Computed values

At the r²SCAN+U level, strontium ferrate(IV) (space group C2/m, no. 12) shows a nearest neighbours (Fe–O) of 1.85 Å and a nearest neighbours (Sr–O) of 2.60 Å.